Calculated properties

Task: estimate the r²SCAN result for Si<sub>4</sub>TaTi<sub>2</sub>Zr [Pm].
Answer: formation energy -0.75 eV/atom

Q: What does PET-OMAD-S (machine-learned potential) give for Y3CuGa2Al3 [P-62m]?
A: The incompressibility is 79 GPa.

Q: What does PBEsol give for Zr2CSb [P63/mmc]?
A: The formation energy is -0.90 eV/atom.

Q: What does LDA give for AlLaLi<sub>2</sub>O<sub>4</sub> [I-42m]?
A: The lowest optical-branch frequency at the BZ center (negative for an imaginary mode) is 194.4 cm⁻¹, the ε<sub>∞</sub> (isotropic average) is 3.819, the direction-averaged n(0) is 1.954 and the extraordinary minus ordinary refractive index is 0.049.

Task: estimate the HSE06 result for NiCu5 [P2/m].
Answer: formation energy 0.04 eV/atom

Task: estimate the HSE06 result for Al<sub>4</sub>V<sub>2</sub>Y [I4/mmm] (remark: doubtful: it includes the strain energy of another functional's geometry).
Answer: formation energy -0.42 eV/atom

Task: estimate the r²SCAN result for Rb<sub>2</sub>TiBr<sub>6</sub> (rubidium hexabromotitanate(IV)) [I4/m].
Answer: static relative permittivity 8.3

Task: estimate the PBEsol result for As<sub>4</sub>MoTaW<sub>2</sub> [Amm2] (on the lattice of TaW2MoP4).
Answer: average DOS within approximately ±0.2 eV of the Fermi level 0.371 states/eV per atom

Q: What does SevenNet-0 (machine-learned potential) give for Mn<sub>2</sub>O<sub>6</sub>Y [P-31m]?
A: The lowest optical-branch frequency at the BZ center (negative for an imaginary mode) is 138.6 cm⁻¹.

Task: estimate the MACE-MPA-0 (machine-learned potential) result for CsNaNb2O6 [Pm].
Answer: isotropic shear modulus μ (Hill approximation) 21.76 GPa, Young's modulus (Voigt–Reuss–Hill average) 57.43 GPa, Poisson's ratio from the Hill-averaged bulk and shear moduli 0.320, longitudinal wave velocity of the polycrystalline aggregate 4.279 km s⁻¹, speed of sound (shear waves, polycrystal) 2.204 km s⁻¹ and Debye temperature from elastic constants 290.2 K

Q: What does DD-RSH-CAM give for 2H-copper aluminum oxide [P6<sub>3</sub>/mmc] (-1% biaxial strain in the (11-20) plane)?
A: The computed band gap E<sub>g</sub> is 4.37 eV.

Q: What does PBEsol+D3(BJ) give for PCl<sub>3</sub> (phosphorus trichloride) [P6<sub>3</sub>] (at 1.5 GPa)?
A: The average volume per atom is 23.3 Å³/atom.